Simulation summary

Calculations on the reaction COOH* → CO* + OH* on Si-terminated PtSi(011) (axes b < a < c) with harmonic transition-state theory on RPBE//rev-vdW-DF2 yield a log10 of the forward rate constant in s⁻¹ (200 °C) of 5.1, a log10 of the forward rate constant in s⁻¹ (300 °C) of 6.4, a log10 of the forward rate constant in s⁻¹ (400 °C) of 7.3 and a log10 of the backward rate constant in s⁻¹ (300 °C, per site at unit coverages) of -1.5.
With harmonic transition-state theory on r2SCAN+rVV10//rev-vdW-DF2, we obtain for the reaction iPr-amd* → CH3CH(CH3)NC(CH3)NC(CH3)CH3* + H* on Ni-terminated δ-Ni2Si(100) (axes b < a < c) (iPr-amd: N,N'-diisopropylacetamidinate) (remark: the same calculation in rev-vdW-DF2 missed its lab check on barriers) a log10 of the forward rate constant in s⁻¹ (200 °C) of 6.1, a log10 of the forward rate constant in s⁻¹ (300 °C) of 7.4, a log10 of the forward rate constant in s⁻¹ (400 °C) of 8.3 and a log10 of the backward rate constant in s⁻¹ (300 °C, per site at unit coverages) of 6.5.
With harmonic transition-state theory on RPBE//rev-vdW-DF2, we obtain for SiH3Cl* dissociation to SiH2Cl* + H* at the (110) surface of tungsten (remark: it probably has a faster way to split) a log10 of the forward rate constant in s⁻¹ (200 °C) of 12.8, a log10 of the forward rate constant in s⁻¹ (300 °C) of 12.9, a log10 of the forward rate constant in s⁻¹ (400 °C) of 12.9, a log10 of the backward rate constant in s⁻¹ (300 °C, per site at unit coverages) of 9.3 and a log10 of the reaction probability per collision from the gas (300 °C) of 0.0.
Calculations on decomposition of adsorbed CCCC to adsorbed CCC and adsorbed atomic carbon on the Rh(211) surface with harmonic transition-state theory on optB88-vdW//rev-vdW-DF2 (remark: the same calculation in rev-vdW-DF2 missed its lab check on barriers) yield a log10 of the forward rate constant in s⁻¹ (200 °C) of 1.3, a log10 of the forward rate constant in s⁻¹ (300 °C) of 3.4, a log10 of the forward rate constant in s⁻¹ (400 °C) of 4.9 and a log10 of the backward rate constant in s⁻¹ (300 °C, per site at unit coverages) of 0.6.
Calculations on the reaction Ru(tmm)* + O* → Ru* + CH2C(CH2)CH2O* on Ru(0001) (tmm: trimethylenemethane) with harmonic transition-state theory on RPBE//rev-vdW-DF2 (remark: the saddle is only one stage's, and another may be higher; a much lower path may exist; DFT didn't follow the whole path) yield a log10 of the forward rate constant in s⁻¹ (200 °C, per site at unit coverages) of -7.1, a log10 of the forward rate constant in s⁻¹ (300 °C, per site at unit coverages) of -3.5, a log10 of the forward rate constant in s⁻¹ (400 °C, per site at unit coverages) of -1.0 and a log10 of the backward rate constant in s⁻¹ (300 °C, per site at unit coverages) of 4.8.
With harmonic transition-state theory on r2SCAN+rVV10//rev-vdW-DF2, we obtain for the reaction CH2C* + O* → CHC* + OH* on the Mo(110) surface (remark: the same calculation in rev-vdW-DF2 missed its lab check on barriers; only an estimate, as no saddle converged) a log10 of the forward rate constant in s⁻¹ (200 °C, per site at unit coverages) of 3.0, a log10 of the forward rate constant in s⁻¹ (300 °C, per site at unit coverages) of 4.7, a log10 of the forward rate constant in s⁻¹ (400 °C, per site at unit coverages) of 5.9 and a log10 of the backward rate constant in s⁻¹ (300 °C, per site at unit coverages) of 6.2.
With harmonic transition-state theory on RPBE//rev-vdW-DF2, we obtain for the reaction Al(Me-amd)(C2H5)2* → Al(Me-amd)(C2H5)* + C2H5* on Al-terminated θ-CuAl2(001) (Me-amd: N,N'-dimethylacetamidinate) (remark: the saddle has no imaginary mode on a rigid slab) a log10 of the forward rate constant in s⁻¹ (200 °C) of 3.5, a log10 of the forward rate constant in s⁻¹ (300 °C) of 4.9, a log10 of the forward rate constant in s⁻¹ (400 °C) of 5.8, a log10 of the backward rate constant in s⁻¹ (300 °C, per site at unit coverages) of 0.6 and a log10 of the reaction probability per collision from the gas (300 °C) of -18.2.
Calculations on the dissociation step *C2H5 → *CH3 + *CH2 on the (111) facet of Pt with harmonic transition-state theory on optB88-vdW//rev-vdW-DF2 (remark: the same calculation in rev-vdW-DF2 missed its lab check on barriers) yield a log10 of the forward rate constant in s⁻¹ (200 °C) of -4.7, a log10 of the forward rate constant in s⁻¹ (300 °C) of -1.6, a log10 of the forward rate constant in s⁻¹ (400 °C) of 0.6 and a log10 of the backward rate constant in s⁻¹ (300 °C, per site at unit coverages) of 0.0.